transition-state theory with Eckart tunneling on PW6B95-D3(BJ)//ωB97X-D3(BJ) run on the gas-phase ligand exchange GeCl4 + BH3 → GeHCl3 + BH2Cl (remark: not checked against measurements) finished: log10 of the rate constant in cm³ molecule⁻¹ s⁻¹ (100 °C, high-pressure limit) = -18.0, log10 of the rate constant in cm³ molecule⁻¹ s⁻¹ (200 °C, high-pressure limit) = -16.9, log10 of the rate constant in cm³ molecule⁻¹ s⁻¹ (300 °C, high-pressure limit) = -16.1, log10 of the rate constant in cm³ molecule⁻¹ s⁻¹ (400 °C, high-pressure limit) = -15.6
LC-ωPBE-D3(BJ)/SMD//B3LYP-D4 run on Si–O bond cleavage in the silicon cluster model SiH2(SiH3)-OH by H3PO4 in aqueous solution, 3 further explicit waters, etchant at 1 mol/L, associative path (remark: this method missed its lab check; a structure keeps a stray imaginary mode) finished: Gibbs energy of the intermediate relative to the separated reactants (adduct, 25 °C) = 26.9 kJ/mol
r2SCAN+rVV10 run on freestanding Hf0.5Zr0.5O2 membrane with (010) faces and 6 cation layers, derived from the polar oIII polymorph (Pca2_1), polar axis c, Hf and Zr in alternate planes, at -1.5% biaxial strain, bare (remark: not checked against measurements; the k-mesh can miss a band edge) finished: ionisation energy (mean of both faces) = 7.38 eV, electron affinity (mean of both faces) = 3.08 eV, computed band gap (counting any surface states) = 4.30 eV
DD-PBE0 on r2SCAN geometries run on an extra Rh atom in fluorosilicate glass (SiOF) with 7% F, mean over cells' lowest sites (remark: not checked against measurements; the glass is a bond-switching model) finished: transition level above valence band (+3/+2) = 0.20 eV, transition level above valence band (+2/+1) = 3.03 eV, transition level above valence band (+1/0) = 7.41 eV, transition level above valence band (0/-1) = 8.06 eV
hybrid DFT (HSE06) run on La2IrIn8 (P4/mmm, tetragonal), r2SCAN structure finished: mean Fermi velocity = 8.59 ×10⁵ m/s
ωB97M-V//ωB97X-D3(BJ) run on gas-phase dissociation CuEt⁺ → Cu⁺ + C2H5 (remark: not checked against measurements) finished: dissociation energy at 0 K = 1.87 eV
r2SCAN+rVV10 run on Ge(100)-(2×1):H with one H per dimer atom, etch step (*Ge)2(*GeH)GeH + H2O(g) + NH3(g) → (*Ge)2(*GeH)Ge(OH) + H2(g) + NH3(g) (H2O replacing H, with NH3 as the proton's relay), 1.28 nm² cell (remark: its k-points omit Γ, so the gap may be too wide) finished: lowest unoccupied level of the slab (after the step, with any gaseous product gone, relative to vacuum) = -3.56 eV
optB88-vdW//rev-vdW-DF2 run on TiCl4* + AlH2* ⟶ AlH2Cl* + TiCl3* step at the Al-terminated γ-TiAl (110) slab (remark: the same calculation in rev-vdW-DF2 missed its lab check) finished: activation barrier from the separately adsorbed reactants = 0.40 eV
LDA on r2SCAN+rVV10 geometries run on freestanding HfO2 membrane with (001) faces and 6 cation layers, derived from the polar oIII polymorph (Pca2_1), polar axis c, with 2 × (OH⁻ added on the positive face and H⁺ added on the negative face) per 26 Å² cell, faces named by its polarization as cut (remark: not checked against measurements; the film left that phase as it relaxed, and what it became depends on the search; sensitive to the arrangement of H) finished: vacuum level at the polarization's positive face minus that at its negative face = 0.00 eV
rev-vdW-DF2 run on Al(CH3CH(CH2)CH3)2Cl/IrAl(110) (Al/Ir termination) (remark: this method missed its lab check on binding energies; an adsorbate has partly split) finished: harmonic free energy of adsorption at 10 Pa (200 °C) = -0.85 eV, harmonic free energy of adsorption at 10 Pa (300 °C) = -0.54 eV, harmonic free energy of adsorption at 10 Pa (400 °C) = -0.23 eV
r2SCAN+rVV10 run on monoclinic (P21/c) HfO2 with Si on 6.25% of the cation sites, clamped to the polar phase's (001) plane at 0% biaxial strain, in its own lowest orientation, one quasi-random Hf30Si2O64 cell (remark: not checked against measurements) finished: shortest edge of the pseudocubic cell = 4.988 Å, middle edge of the pseudocubic cell = 5.160 Å, longest edge of the pseudocubic cell = 5.270 Å
DFT-PBEsol run on TiO2:In,W (rutile, 2 In_Ti + 1 W_Ti in 8 f.u.), lowest arrangement found, stress-free, space group Imm2, the ideal rutile cell's axes a ≤ b (remark: the same calculation in r2SCAN+rVV10 missed its lab check; the cell is polar, so this may be a frozen ferroelectric's response; undoped rutile TiO2 comes out much too soft) finished: soft-mode frequency along a = 45 cm-1, soft-mode frequency along b = 45 cm-1, soft-mode frequency along c = 63 cm-1, soft-mode share of the ionic permittivity along a = 0.82, soft-mode share of the ionic permittivity along b = 0.82, soft-mode share of the ionic permittivity along c = 0.37
ωB97M-V/C-PCM//B3LYP-D4 run on Si(NHSiH3)3-NH2 + NH4⁺/HF2⁻ reaction in water (Si–N cleavage, silicon nitride cluster model), 3 further explicit waters, etchant at 1 mol/L, its parts already together, associative path (remark: this method missed its lab check; ωB97M-V's Si-N barriers are far below those from measured etch rates) finished: Gibbs energy barrier at 25 °C (largest rise from the reactants or any minimum reached first) = 38.3 kJ/mol, log10 of the Eyring rate per bond in s⁻¹ (25 °C, 1 mol/L of preassociated etchant) = 6.1
r2SCAN+rVV10 run on 2H-WS2 (P63/mmc), Rh on W's site finished: Bader charge of the Rh atom (defect charge 0) = 0.36 e, Bader charge of the Rh atom (defect charge -1) = 0.33 e, Bader charge of the Rh atom (defect charge -2) = 0.33 e
RPBE + harmonic transition-state theory on rescaled r2SCAN geometries and vibrations run on single O atom inserted into amorphous Ta50Si20N30, mean over cells, no tunneling (remark: not checked against measurements; the glass itself settled at a site, which makes this unsure; for H in metallic glasses such barriers are mostly above the measured ones; a learned potential made the glass; may be off by several orders of magnitude) finished: log10 of the diffusivity in m²/s (25 °C) = -40.9, log10 of the diffusivity in m²/s (100 °C) = -34.0, log10 of the diffusivity in m²/s (400 °C) = -21.9
RPA@PBEsol//r2SCAN+rVV10 run on amorphous SiO2 bearing 4.1 OH per nm², with adsorbed H2S, coverage 0.69 per nm², intact (remark: the same calculation in CCSD(T)-corrected RPA+rSE missed its lab check; one small patch, and a learned potential made the glass; the surface is metastable, as it has a lower form) finished: adsorption energy (negative if bound) = -0.37 eV